Relaxed structures from a DFT study of these cases:
- an O vacancy with added N near the interface of amorphous HfO2 on amorphous Al2O3
- an O vacancy near the interface of amorphous HfO2 on amorphous Al2O3

They can include metastable forms and reference structures, such as a clean host or a free molecule. Learned potentials proposed many of the starting structures, and made any amorphous part.

A periodic cell (Al52Hf40NO157, charge +2, net moment 1 μB), relaxed in r2SCAN:
250
Lattice="11 0 0 0 11 0 0 0 23.3476" pbc="T T T"
Al 3.32 7.16 0.047
O 0.752 4.502 0.15
Hf 0.061 6.538 0.268
Hf 1.209 9.483 0.316
Hf 4.687 2.24 0.428
O 9.667 3.079 0.511
O 2.446 0.142 0.575
O 3.766 5.443 0.55
O 7.1 7.249 0.638
Hf 8.17 1.833 0.801
Hf 4.494 9.982 1.048
Hf 8.057 8.933 1.072
O 1.774 7.618 1.211
O 10.032 8.197 1.155
O 4.414 7.821 1.379
O 8.595 10.971 1.48
O 7.489 4.968 1.59
O 0.966 1.893 1.681
Hf 5.386 5.773 1.812
O 6.316 9.815 1.81
O 5.067 3.704 1.943
O 4.42 1.08 2.028
O 10.19 5.593 2.022
Hf 0.048 3.719 2.113
O 0.852 9.919 2.318
O 7.081 1.753 2.624
Hf 2.323 0.681 2.76
O 3.438 9.871 2.824
O 1.691 4.353 2.929
Hf 2.892 7.922 3.124
Hf 10.64 8.434 3.123
O 8.444 9.035 3.164
Hf 8.477 5.256 3.323
O 3.92 6.223 3.331
Hf 7.393 10.879 3.356
O 9.558 3.458 3.544
O 6.598 6.423 3.502
Hf 5.296 2.552 3.626
O 1.122 7.261 3.668
O 3.45 1.825 4.116
O 9.438 6.985 4.146
O 7.098 3.945 4.345
O 8.975 0.525 4.487
O 1.272 0.786 4.476
Hf 2.652 4.948 4.482
O 4.561 4.161 4.555
Hf 7.485 7.913 4.708
O 6.314 9.692 4.665
Hf 8.401 2.482 5.04
O 10.761 9.161 5
O 6.468 1.502 5.146
O 3.2 8.146 5.249
Hf 10.75 0.095 5.508
O 1.834 3.437 5.537
Hf 5.829 5.491 5.514
O 7.844 6.008 5.679
O 1.415 6.007 5.85
O 5.782 7.508 5.867
O 4.161 0.191 6.034
Hf 10.534 7.208 6.046
Hf 4.708 9.26 5.983
Hf 2.618 1.584 6.079
O 10.138 5.126 6.15
O 10.281 2.047 6.172
O 8.56 8.624 6.207
O 3.948 5.514 6.592
O 4.318 2.737 6.841
O 8.157 3.179 6.897
O 1.442 10.986 6.884
Hf 0.705 4.188 7.028
Hf 5.653 1.199 7.152
Hf 2.694 7.015 7.154
O 0.936 8.19 7.272
O 9.938 10.592 7.432
O 7.742 0.804 7.545
O 6.388 5.032 7.457
Hf 8.486 5.126 7.476
Hf 7.973 9.818 7.624
O 5.901 10.057 7.631
O 1.578 2.438 7.824
O 9.601 6.995 7.849
O 3.705 8.684 7.839
Hf 9.452 1.816 8.068
Hf 4.803 4.131 8.29
O 1.556 5.585 8.322
O 10.114 3.844 8.409
Hf 0.688 9.902 8.375
O 3.892 0.767 8.637
O 5.944 2.458 8.77
O 4.021 6.033 9.253
O 0.002 0.797 9.381
O 8.525 9.301 9.429
Hf 4.286 9.912 9.388
O 3.266 3.476 9.466
O 8.415 5.541 9.532
Hf 2.178 1.626 9.599
O 2.148 10.399 9.792
Hf 9.485 7.334 9.882
O 8.884 2.217 9.983
O 0.272 8.495 9.991
O 5.861 8.49 10
Hf 2.272 5.077 10.127
O 5.824 10.981 10.433
O 0.873 3.717 10.492
Hf 9.574 4.098 10.521
Hf 5.526 2.021 10.726
O 5.666 4.096 10.684
Hf 4.772 7.069 10.791
O 10.557 6.012 11.013
O 3.466 8.62 10.958
Hf 7.3 9.692 11.09
O 3.663 1.615 11.216
Hf 10.169 0.948 11.295
O 8.421 7.914 11.499
O 1.259 1.451 11.601
Hf 1.46 9.073 11.566
O 8.232 0.358 11.765
O 3.463 4.772 11.935
N 3.04 6.052 11.939
O 8.259 4.445 12.043
O 6.225 6.478 12.041
O 10.19 2.798 12.1
Al 6.527 4.693 12.066
O 10.888 10.177 12.139
Al 0.905 3.222 12.227
O 6.404 2.182 12.596
Al 2.729 1.268 12.721
Al 10.762 6.277 12.773
O 1.085 7.523 12.868
Al 7.535 7.357 12.988
O 6.847 9.129 12.984
O 0.695 4.81 13.104
O 2.1 10.484 13.196
Al 8.08 1.424 13.305
O 2.193 2.882 13.422
O 9.091 6.345 13.55
O 4.223 0.675 13.605
O 9.798 0.829 13.66
Al 2.719 6.72 13.737
O 6.567 4.628 13.859
Al 0.268 10.758 13.927
Al 8.358 4.599 13.999
O 3.531 8.294 13.988
Al 5.578 1.64 14.118
O 8.596 2.865 14.289
Al 3.579 10.091 14.293
O 4.348 5.958 14.442
O 6.968 0.558 14.457
Al 6.822 9.796 14.647
Al 1.499 4.12 14.704
O 6.759 7.33 14.727
O 0.816 1.225 14.941
Al 10.177 2.173 14.934
Al 4.913 7.611 15.021
Al 5.348 4.678 15.113
O 1.92 5.884 15.115
O 10.789 9.662 15.211
O 5.167 2.866 15.344
O 10.798 3.861 15.34
O 5.177 9.557 15.281
O 8.192 9.232 15.61
O 8.395 5.243 15.799
O 3.044 10.857 15.786
Al 8.179 7.349 15.911
O 2.368 3.24 16.02
Al 2.16 1.385 16.071
O 9.953 7.117 16.213
O 9.581 1.24 16.312
Al 9.287 10.443 16.38
Al 10.206 5.219 16.455
Al 0.037 8.485 16.513
O 4.326 7.404 16.675
O 5.813 4.924 16.868
Al 2.216 6.278 16.861
Al 4.332 10.349 17.02
Al 5.464 2.453 17.123
O 1.606 7.954 17.165
O 5.265 0.784 17.286
O 7.208 2.88 17.337
Al 7.604 4.681 17.326
O 0.677 5.535 17.386
O 7.345 7.2 17.499
Al 8.456 1.676 17.568
O 10.331 9.723 17.639
O 7.986 10.989 17.625
O 2.465 1.58 17.773
Al 2.518 3.42 17.814
Al 5.605 7.663 17.837
O 9.544 4.389 17.934
O 3.168 5.222 17.927
O 5.52 9.386 18.049
O 2.95 10.095 18.212
O 4.387 3.205 18.416
Al 4.887 5.014 18.462
Al 2.11 8.682 18.706
Al 6.885 10.25 18.737
O 1.145 3.574 18.972
O 9.09 2.069 19.134
Al 0.118 5.075 19.063
O 7.583 5.139 19.071
O 5.314 6.61 19.195
Al 10.686 10.396 19.242
Al 2.678 0.526 19.269
Al 8.005 6.97 19.281
O 9.731 6.861 19.521
O 7.668 8.854 19.523
O 0.848 0.648 19.568
Al 8.786 3.85 19.589
O 0.662 9 19.686
O 1.108 6.259 20.003
O 3.047 7.929 19.964
O 6.699 0.44 20.111
Al 0.994 2.322 20.207
O 2.746 2.01 20.302
O 5.353 4.447 20.292
Al 3.977 3.223 20.401
O 9.44 10.796 20.394
Al 8.257 1.295 20.544
Al 0.001 7.567 20.476
O 10.236 4.237 20.551
O 3.764 10.652 20.563
Al 2.684 6.317 20.806
O 7.831 3.059 20.893
Al 5.719 6.102 21.003
O 7.276 6.972 21.031
O 2.983 4.539 21.148
Al 7.257 8.714 21.226
Al 3.982 8.894 21.156
Al 5.28 0.297 21.269
O 5.055 2.244 21.451
O 5.672 9.373 21.519
Al 6.371 3.5 21.667
O 4.321 6.975 21.741
O 0.475 2.421 21.918
Al 9.561 10.637 22.135
O 0.098 8.103 22.195
O 8.487 1.013 22.32
Al 10.374 3.876 22.342
O 8.407 9.31 22.441
O 6.371 5.105 22.454
O 1.945 6.352 22.467
O 9.455 5.558 22.735
O 3.135 8.97 22.808
Al 2.511 4.556 22.919
O 0.112 10.965 22.875
O 5.164 0.348 23.055
Al 1.344 1.533 23.281
O 6.613 2.711 23.315
O 2.82 2.784 23.256
Al 7.783 5.739 23.326

A periodic cell (Al52Hf40NO157, charge +3), relaxed in r2SCAN:
250
Lattice="11 0 0 0 11 0 0 0 23.3476" pbc="T T T"
Al 3.332 7.151 0.036
O 0.763 4.488 0.147
Hf 0.065 6.527 0.267
Hf 1.228 9.476 0.298
Hf 4.711 2.229 0.426
O 9.678 3.065 0.502
O 2.463 0.134 0.567
O 3.777 5.443 0.554
O 7.095 7.238 0.604
Hf 8.188 1.817 0.778
Hf 4.506 9.98 1.041
O 10.034 8.191 1.144
Hf 8.053 8.915 1.059
O 1.792 7.612 1.18
O 4.421 7.829 1.365
O 8.613 10.963 1.47
O 7.482 4.968 1.554
O 0.98 1.89 1.676
Hf 5.383 5.788 1.823
O 6.328 9.815 1.793
O 5.08 3.716 1.932
O 4.43 1.091 2.029
O 10.188 5.588 2.001
Hf 0.065 3.719 2.12
O 0.884 9.899 2.305
O 7.084 1.767 2.603
Hf 2.34 0.698 2.764
O 3.463 9.892 2.823
O 1.696 4.373 2.926
Hf 2.865 7.954 3.075
Hf 10.627 8.458 3.116
O 8.436 9.039 3.15
Hf 8.466 5.262 3.269
O 3.909 6.271 3.337
Hf 7.425 10.902 3.322
O 9.563 3.474 3.535
O 6.606 6.438 3.488
Hf 5.293 2.582 3.619
O 1.107 7.274 3.622
O 3.449 1.863 4.116
O 9.395 6.983 4.139
O 7.126 4.007 4.359
O 8.964 0.586 4.489
O 1.267 0.838 4.464
Hf 2.639 5.01 4.495
O 4.551 4.182 4.558
O 6.309 9.765 4.641
Hf 7.433 7.941 4.694
O 10.718 9.216 4.964
Hf 8.406 2.544 5.055
O 6.461 1.596 5.165
O 3.11 8.304 5.211
Hf 10.745 0.143 5.49
O 1.819 3.493 5.548
Hf 5.745 5.54 5.566
O 1.269 6.051 5.804
O 7.755 6.132 5.798
O 5.698 7.59 5.792
Hf 4.694 9.362 5.931
O 4.171 0.304 6.04
Hf 10.397 7.214 6.025
Hf 2.612 1.658 6.094
O 10.274 2.108 6.194
O 10.031 5.115 6.163
O 8.532 8.681 6.186
O 3.816 5.743 6.395
O 1.428 0.065 6.874
O 8.102 3.195 6.94
O 4.33 2.857 6.974
Hf 0.655 4.245 7.009
Hf 2.583 7.208 6.963
Hf 5.673 1.32 7.128
O 0.804 8.271 7.196
O 9.904 10.659 7.42
O 6.261 5.043 7.489
Hf 8.386 5.145 7.501
O 7.732 0.841 7.552
Hf 7.941 9.861 7.612
O 5.875 10.135 7.573
O 1.587 2.524 7.844
O 3.68 8.734 7.819
O 9.524 6.996 7.85
Hf 9.438 1.844 8.082
O 1.539 5.682 8.282
Hf 0.631 9.951 8.345
O 10.1 3.863 8.431
O 3.859 0.864 8.615
Hf 4.882 4.085 8.6
O 6.003 2.428 8.89
Hf 4.36 10.034 9.301
O 0.026 0.835 9.395
O 8.537 9.33 9.412
O 4.2 5.912 9.476
Hf 2.233 1.716 9.569
O 8.364 5.522 9.551
O 3.164 3.584 9.66
O 2.159 10.36 9.727
Hf 9.47 7.401 9.828
O 5.92 8.487 9.842
O 0.21 8.565 9.908
O 8.905 2.213 10.034
Hf 2.187 5.369 10.083
O 5.988 0.003 10.271
O 0.808 3.927 10.545
Hf 9.584 4.107 10.503
O 5.634 3.99 10.806
O 2.564 7.27 10.757
Hf 4.691 7.34 10.795
Hf 5.66 1.925 10.855
O 10.45 6.078 11.011
Hf 7.321 9.679 11.053
O 3.775 1.537 11.24
O 3.883 9.247 11.171
Hf 10.218 0.919 11.314
Hf 1.73 9.097 11.325
O 8.398 7.888 11.505
O 1.339 1.519 11.584
O 8.281 0.307 11.775
Al 6.527 4.782 12.042
O 6.089 6.528 12.037
O 8.269 4.487 12.083
O 0.021 10.13 12.068
O 10.238 2.808 12.152
Al 0.936 3.229 12.154
N 1.706 5.881 12.529
Al 2.785 1.272 12.722
O 6.468 2.045 12.71
Al 10.426 6.385 12.719
O 1.04 7.243 12.848
Al 7.429 7.384 12.969
O 6.804 9.133 12.957
O 0.669 5.002 13.107
O 2.171 10.43 13.13
Al 8.105 1.314 13.346
O 2.246 3.063 13.349
O 9.85 0.746 13.643
O 8.929 6.41 13.626
O 4.188 0.706 13.732
O 6.534 4.599 13.829
Al 0.351 10.662 13.847
Al 8.296 4.502 14.002
Al 2.781 6.549 13.986
O 3.485 8.163 13.97
Al 5.624 1.549 14.233
O 8.616 2.785 14.299
Al 3.574 10.021 14.254
O 4.368 5.864 14.419
O 7.024 0.462 14.539
O 6.724 7.324 14.719
Al 6.835 9.707 14.656
O 0.924 1.199 14.823
Al 1.585 3.979 14.826
Al 10.23 2.098 14.878
Al 4.929 7.583 15.017
Al 5.383 4.612 15.143
O 5.156 9.483 15.21
O 10.876 9.579 15.155
O 10.845 3.809 15.258
O 1.95 5.716 15.267
O 5.215 2.839 15.371
O 8.248 9.15 15.569
O 8.395 5.168 15.765
Al 8.222 7.262 15.847
O 2.974 10.653 15.789
Al 2.188 1.226 16.083
O 2.438 3.086 16.064
O 10.003 7.03 16.16
O 9.668 1.184 16.29
Al 9.312 10.389 16.347
Al 10.207 5.138 16.443
Al 0.068 8.421 16.486
O 4.372 7.343 16.659
O 5.836 4.887 16.879
Al 2.169 6.166 16.992
Al 4.318 10.241 17.003
O 5.22 0.711 17.11
Al 5.484 2.372 17.133
O 1.619 7.862 17.181
O 7.222 2.803 17.341
Al 7.627 4.611 17.327
O 0.632 5.44 17.434
Al 8.523 1.638 17.539
O 7.403 7.129 17.46
O 10.364 9.671 17.598
O 8.016 10.95 17.578
O 2.456 1.448 17.788
Al 5.665 7.598 17.809
Al 2.552 3.278 17.869
O 9.495 4.267 17.867
O 3.174 5.125 17.988
O 5.58 9.332 17.987
O 2.986 10.009 18.236
O 4.411 3.113 18.41
Al 4.912 4.949 18.479
Al 2.118 8.614 18.715
Al 6.943 10.18 18.709
O 1.132 3.487 18.969
O 9.138 1.994 19.122
Al 0.124 5.011 19.113
O 7.599 5.082 19.069
O 5.351 6.569 19.175
Al 10.692 10.329 19.227
Al 2.691 0.44 19.3
Al 8.039 6.901 19.267
O 9.768 6.76 19.497
O 7.71 8.786 19.494
O 0.865 0.56 19.606
Al 8.787 3.773 19.568
O 0.656 8.925 19.66
O 1.136 6.201 20.004
O 3.064 7.875 19.967
O 6.711 0.384 20.063
Al 0.994 2.245 20.216
O 2.756 1.966 20.282
O 5.344 4.409 20.269
Al 3.978 3.18 20.428
O 9.44 10.726 20.374
Al 8.267 1.233 20.518
O 10.221 4.186 20.542
Al 0.012 7.503 20.474
O 3.786 10.609 20.567
O 7.81 2.983 20.835
Al 2.708 6.273 20.816
Al 5.741 6.068 20.984
O 7.309 6.929 21.018
O 2.995 4.499 21.164
Al 7.288 8.672 21.207
Al 4.01 8.848 21.15
Al 5.308 0.253 21.259
O 5.073 2.201 21.437
O 5.703 9.338 21.489
Al 6.386 3.457 21.644
O 4.35 6.944 21.734
O 0.493 2.4 21.919
Al 9.578 10.601 22.122
O 0.096 8.072 22.176
O 8.506 0.983 22.295
Al 10.391 3.857 22.345
O 6.394 5.065 22.407
O 8.416 9.283 22.43
O 1.96 6.333 22.461
O 9.469 5.541 22.715
O 3.152 8.955 22.787
Al 2.524 4.542 22.935
O 0.123 10.945 22.86
O 5.189 0.329 23.046
Al 1.364 1.523 23.285
O 6.632 2.694 23.294
O 2.843 2.77 23.257
Al 7.786 5.729 23.285

A periodic cell (Al52Hf40NO157, charge +3), relaxed in r2SCAN:
250
Lattice="11 0 0 0 11 0 0 0 23.3476" pbc="T T T"
Al 3.326 7.159 0.037
O 0.75 4.501 0.145
Hf 0.062 6.536 0.262
Hf 1.214 9.481 0.305
Hf 4.684 2.24 0.426
O 9.666 3.08 0.507
O 3.768 5.442 0.55
O 2.451 0.141 0.577
O 7.099 7.25 0.641
Hf 8.168 1.837 0.801
Hf 4.498 9.986 1.044
Hf 8.06 8.931 1.069
O 1.784 7.618 1.201
O 10.033 8.193 1.156
O 4.415 7.819 1.377
O 8.593 10.975 1.489
O 7.489 4.968 1.58
O 0.961 1.884 1.68
Hf 5.389 5.774 1.803
O 6.319 9.813 1.81
O 4.423 1.08 2.029
O 5.066 3.706 1.95
O 10.188 5.589 2.02
Hf 0.043 3.711 2.099
O 0.861 9.91 2.316
O 7.089 1.762 2.644
Hf 2.319 0.672 2.755
O 3.447 9.867 2.832
O 1.7 4.345 2.897
Hf 2.889 7.918 3.089
Hf 10.645 8.432 3.12
O 8.447 9.035 3.164
Hf 8.479 5.256 3.303
O 3.927 6.227 3.34
Hf 7.399 10.879 3.344
O 9.556 3.457 3.539
O 6.603 6.423 3.503
Hf 5.287 2.553 3.625
O 1.126 7.253 3.643
O 3.441 1.821 4.112
O 9.429 6.983 4.147
O 7.101 3.962 4.355
O 8.966 0.53 4.504
O 1.267 0.771 4.48
Hf 2.638 4.944 4.451
O 4.551 4.159 4.565
Hf 7.475 7.918 4.702
O 6.313 9.703 4.667
Hf 8.396 2.493 5.035
O 10.758 9.158 5
O 6.459 1.524 5.17
O 3.176 8.146 5.255
Hf 10.739 0.088 5.509
O 1.825 3.43 5.517
Hf 5.819 5.501 5.505
O 7.826 6.039 5.713
O 1.377 5.996 5.813
O 5.76 7.517 5.853
O 4.158 0.199 6.035
Hf 10.475 7.205 6.047
Hf 4.704 9.271 5.967
Hf 2.603 1.576 6.064
O 10.099 5.12 6.149
O 10.289 2.061 6.181
O 8.558 8.632 6.207
O 3.934 5.521 6.613
O 4.297 2.729 6.834
O 8.146 3.165 6.908
O 1.442 10.975 6.898
Hf 0.67 4.166 6.987
Hf 5.653 1.209 7.144
Hf 2.655 7.052 7.063
O 0.895 8.185 7.27
O 9.931 10.599 7.44
O 6.365 5.02 7.457
Hf 8.458 5.12 7.487
O 7.729 0.798 7.582
Hf 7.965 9.815 7.634
O 5.882 10.063 7.628
O 1.566 2.433 7.819
O 3.689 8.677 7.831
O 9.567 6.991 7.861
Hf 9.444 1.818 8.068
Hf 4.757 4.131 8.246
O 1.527 5.575 8.285
O 10.099 3.846 8.416
Hf 0.677 9.896 8.378
O 3.879 0.754 8.636
O 5.917 2.477 8.787
O 4.005 5.992 9.307
O 0.024 0.786 9.398
O 3.242 3.464 9.449
O 8.544 9.315 9.438
Hf 4.282 9.911 9.358
O 8.392 5.539 9.548
Hf 2.167 1.615 9.589
O 2.17 10.361 9.822
Hf 9.482 7.335 9.882
O 5.915 8.469 9.909
O 8.901 2.205 10
Hf 2.228 5.059 10.046
O 0.274 8.485 10
O 0.869 3.694 10.484
Hf 9.559 4.099 10.523
O 5.802 10.95 10.458
Hf 5.523 2.018 10.737
Hf 4.881 7.086 10.714
O 5.593 4.104 10.769
O 10.562 6.002 11.008
O 3.481 8.491 10.963
Hf 7.325 9.715 11.1
O 3.659 1.617 11.209
Hf 10.177 0.958 11.309
O 8.418 7.915 11.498
O 1.26 1.455 11.626
Hf 1.472 9.078 11.56
O 8.236 0.367 11.772
O 8.25 4.441 12.05
O 3.464 4.704 11.99
O 10.197 2.821 12.121
Al 6.525 4.69 12.106
N 2.865 5.803 12.053
O 6.224 6.483 12.062
O 10.895 10.172 12.138
Al 0.909 3.219 12.221
O 6.409 2.181 12.605
Al 2.742 1.269 12.722
Al 10.768 6.294 12.763
O 1.112 7.516 12.868
Al 7.546 7.365 12.997
O 6.854 9.138 12.98
O 0.757 4.842 13.085
O 2.121 10.478 13.177
Al 8.079 1.431 13.317
O 2.242 2.94 13.387
O 9.108 6.342 13.541
O 4.223 0.69 13.615
O 9.805 0.833 13.654
Al 2.697 6.74 13.801
O 6.575 4.64 13.886
Al 0.281 10.761 13.918
Al 8.366 4.604 14.017
O 3.539 8.292 13.977
Al 5.583 1.646 14.136
O 8.598 2.868 14.299
Al 3.59 10.093 14.292
O 4.345 5.962 14.432
O 6.975 0.562 14.465
Al 1.518 4.131 14.723
O 6.773 7.339 14.726
Al 6.831 9.801 14.65
O 0.853 1.259 14.885
Al 10.186 2.183 14.923
Al 4.928 7.618 15.018
Al 5.346 4.688 15.131
O 1.915 5.888 15.151
O 10.813 9.68 15.215
O 5.163 2.879 15.346
O 10.803 3.888 15.301
O 5.181 9.557 15.266
O 8.208 9.241 15.605
O 8.404 5.257 15.8
O 3.034 10.841 15.783
Al 8.189 7.363 15.921
O 2.371 3.236 16.021
Al 2.169 1.379 16.071
O 9.965 7.129 16.206
O 9.615 1.251 16.313
Al 9.298 10.454 16.383
Al 10.207 5.232 16.457
Al 0.047 8.497 16.518
O 4.342 7.409 16.669
O 5.82 4.933 16.875
Al 2.208 6.279 16.897
Al 4.332 10.348 17.023
Al 5.472 2.456 17.123
O 5.263 0.788 17.249
O 1.612 7.958 17.174
O 7.216 2.882 17.327
Al 7.614 4.683 17.328
O 0.671 5.535 17.396
O 7.354 7.207 17.502
O 7.996 0.003 17.616
Al 8.475 1.69 17.563
O 10.336 9.729 17.64
O 2.466 1.575 17.77
Al 2.526 3.414 17.822
Al 5.614 7.669 17.84
O 9.538 4.381 17.921
O 3.174 5.22 17.937
O 5.534 9.394 18.041
O 2.957 10.097 18.215
O 4.394 3.203 18.414
Al 4.897 5.016 18.47
Al 2.114 8.689 18.715
Al 6.902 10.253 18.734
O 1.145 3.572 18.969
O 9.093 2.074 19.136
Al 0.12 5.075 19.072
O 7.587 5.141 19.073
O 5.322 6.616 19.196
Al 10.689 10.399 19.247
Al 2.682 0.527 19.273
Al 8.013 6.971 19.285
O 9.739 6.855 19.518
O 7.678 8.856 19.523
O 0.853 0.648 19.57
Al 8.787 3.852 19.591
O 0.663 9.002 19.69
O 1.115 6.262 20.001
O 3.053 7.93 19.965
O 6.702 0.445 20.105
Al 0.996 2.322 20.207
O 2.75 2.014 20.297
O 5.357 4.449 20.29
Al 3.982 3.225 20.405
O 9.441 10.802 20.395
Al 8.258 1.299 20.545
O 10.238 4.241 20.548
Al 0.006 7.567 20.475
O 3.769 10.655 20.563
Al 2.689 6.317 20.805
O 7.837 3.063 20.9
Al 5.723 6.105 21.002
O 7.284 6.974 21.036
O 2.988 4.54 21.149
Al 7.264 8.717 21.226
Al 3.988 8.897 21.154
Al 5.286 0.299 21.267
O 5.059 2.246 21.454
O 5.678 9.376 21.519
Al 6.374 3.502 21.67
O 4.326 6.977 21.741
O 0.473 2.421 21.916
Al 9.563 10.642 22.135
O 0.104 8.104 22.195
O 8.484 1.013 22.324
Al 10.373 3.876 22.337
O 8.413 9.312 22.443
O 6.367 5.108 22.455
O 1.947 6.35 22.466
O 9.457 5.561 22.732
O 3.14 8.972 22.805
Al 2.511 4.554 22.918
O 0.115 10.967 22.875
O 5.168 0.351 23.055
Al 1.343 1.53 23.278
O 6.611 2.716 23.322
O 2.817 2.783 23.256
Al 7.784 5.746 23.314
